Calculated properties

Task: estimate the r2SCAN meta-GGA result for an O atom (bonded to 1 In, 1 Ga and 1 Zn; 3.63 Å from the defect) at interstitial H (charge -1; as a hydroxyl; nearest metals Ga at 2.4 Å, In at 2.5 Å, Zn at 2.7 Å, In at 2.9 Å and In at 3.0 Å) in amorphous InGaZnO4 of low density (4.75 g/cm³) (remark: such values missed their lab check; a learned potential made the glass; metals trap two of the electrons, and in HSE06 such forms are almost never as stable as charge +1).
Answer: ¹⁷O quadrupolar coupling constant C_Q 3.97 MHz and electric field gradient asymmetry parameter 0.81